[HSE06 hybrid DFT] KSr₄(BO₃)₃ [Ama2]: computed smallest direct gap = 6.01 eV, computed SOC-corrected band gap = 6.00 eV [expt.: optical gap = 3.91 eV (powder, 298 K, diffuse reflectance)]
[HSE06 hybrid DFT] LiYb(CO₃)₂ [C2/c]: computed smallest direct gap = 3.69 eV
[HSE06 hybrid DFT] MnO(SeO₄) [C2/c]: computed smallest direct gap = 1.97 eV
[HSE06 hybrid DFT] NbCoRuSn [F4̄3m]: computed smallest direct gap = 1.59 eV
[GW (G₀W₀@r2SCAN)] phenacite-type germanium nitride: computed smallest direct gap = 4.02 eV, renormalisation factor Z at the valence-band maximum = 0.78, Z factor at the conduction band edge = 0.82, computed SOC-corrected band gap = 4.02 eV, computed minimum vertical band gap in the presence of SOC = 4.02 eV
[r2SCAN+U] Ac₃WO₇ [Cmcm]: computed smallest direct gap = 1.84 eV, computed SOC-corrected band gap = 1.52 eV
[HSE06 hybrid DFT] Rb₂TlSbF₆ [R3]: computed smallest direct gap = 5.35 eV, computed SOC-corrected band gap = 4.82 eV, computed minimum vertical band gap in the presence of SOC = 5.02 eV
[HSE06 hybrid DFT] CmPN₂ [C2/c]: computed smallest direct gap = 2.51 eV, computed SOC-corrected band gap = 1.85 eV
[HSE06 hybrid DFT] PbAlSbO₆ [P3̄1c]: computed smallest direct gap = 2.01 eV, computed SOC-corrected band gap = 1.96 eV, computed minimum vertical band gap in the presence of SOC = 2.04 eV
[HSE06 hybrid DFT] HgSb₂Se₂Cl₂ [C2/m]: computed smallest direct gap = 1.13 eV, computed SOC-corrected band gap = 0.98 eV, computed minimum vertical band gap in the presence of SOC = 1.07 eV
[HSE06 hybrid DFT] Ag₂(HF)₂(HF₂)F₂ [C2/c]: computed smallest direct gap = 0.78 eV
[HSE06 hybrid DFT] CaYIO₆ [P3̄1c]: computed smallest direct gap = 4.71 eV, computed SOC-corrected band gap = 4.67 eV, computed minimum vertical band gap in the presence of SOC = 4.71 eV
[HSE06 hybrid DFT] K3Sc3TcO8 [R-3m]: computed smallest direct gap = 3.56 eV
[HSE06 hybrid DFT] CuUI6 [C2]: computed smallest direct gap = 1.38 eV
[r2SCAN meta-GGA] Cs₂RuCl₂F₄ [Fmmm]: computed smallest direct gap = 0.64 eV
[HSE06 hybrid DFT] K₂HoWO₄(PO₄) [Ibca] (remark: 4f levels left out): computed smallest direct gap = 6.20 eV, computed SOC-corrected band gap = 6.16 eV, computed minimum vertical band gap in the presence of SOC = 6.16 eV
[HSE06 hybrid DFT] BaZnZr2N4 [Cmcm]: computed smallest direct gap = 1.60 eV, computed SOC-corrected band gap = 1.49 eV
[HSE06 hybrid DFT] double perovskite Ba₂EuNbO₆ [Fm3̄m]: computed smallest direct gap = 3.92 eV
[r2SCAN+rVV10] Na3DyBi2Se6 [C2/m] (remark: 4f levels left out): computed smallest direct gap = 2.38 eV
[HSE06 hybrid DFT] AgRuO₄F [C2/m]: computed smallest direct gap = 0.59 eV, computed SOC-corrected band gap = 0.53 eV, computed minimum vertical band gap in the presence of SOC = 0.57 eV
[HSE06 hybrid DFT] KLi₂LaBr₆ [R3]: computed smallest direct gap = 5.54 eV, computed SOC-corrected band gap = 5.34 eV, computed minimum vertical band gap in the presence of SOC = 5.38 eV
[HSE06 hybrid DFT] ZnAl₂SiO₆ [C2/c]: computed smallest direct gap = 5.93 eV, computed SOC-corrected band gap = 5.69 eV
[HSE06 hybrid DFT] Ge₂WF₈ [P1̄]: computed smallest direct gap = 2.32 eV
[HSE06 hybrid DFT] hexagonal promethium oxide (remark: 4f levels left out): computed smallest direct gap = 5.79 eV